DFT results

According to r²SCAN+U, rhombohedral Mn2HfSnO6 (#146) has a mean Bader charge (Mn) of 1.52 e, a mean Bader charge (Hf) of 2.71 e, a mean Bader charge (Sn) of 2.58 e and a mean Bader charge (O) of -1.39 e.